First-principles data

- CH2CH2OH* on Mo(110): optB88-vdW//rev-vdW-DF2 (remark: the same calculation in rev-vdW-DF2 missed its lab check) ΔE_form with CH4, H2O and H2 gases as the energy reference 0.89 eV
- RhCl(PF3)(ads) on CN-precovered Rh(111) with a CN areal density of 2.0 × 10^14 cm⁻², slab area 1.01 × 10⁻¹⁴ cm² per cell: optB88-vdW//rev-vdW-DF2 (remark: the same calculation in rev-vdW-DF2 missed its lab check on clean surfaces) reaction energy of formation from solid rhodium and the gases HCl, HF, PH3 and H2 -4.06 eV, change in adsorption energy relative to the clean surface (positive = weaker binding) -0.63 eV